DFT results

Calculations on Ba$_3$ThZr$_2$O$_9$ (No. 164) with DFT-r2SCAN yield a per-atom electron population of the occupied Ba(5p) states of 5.9, a normalized first moment of the occupied Ba 5p projected density of states about the VBM of -11.18 eV, a per-atom electron population of the occupied Th(6d) states of 1.6, a normalized first moment of the occupied Th 6d projected density of states about the VBM of -2.50 eV, a per-atom electron population of the occupied Th(5f) states of 0.8 and a normalized first moment of the occupied Th 5f projected density of states about the VBM of -1.35 eV.

With r²SCAN+rVV10, we obtain for CsGdZnTeSe2 (Cmcm, no. 63) a per-atom electron population of the occupied Cs(5p) states of 6.0, a normalized first moment of the occupied Cs 5p projected density of states about the VBM of -8.23 eV, a per-atom electron population of the occupied Gd(5d) states of 1.9, a per-atom electron population of the occupied Gd(4f) states of 7.1, a normalized first moment of the occupied Gd 4f projected density of states about the VBM of -4.69 eV and a per-atom electron population of the occupied Zn(3d) states of 10.